Mo1 Se4 W1 in P-3m1, +1.5% (0001) biaxial strain / rev-vdW-DF2 / strain perpendicular to the (0001) plane -0.694 %
CrMoC2 in R-3m, -2% biaxial strain in the (0001) plane / GGA-PBE / strain perpendicular to the (0001) plane 2.076 %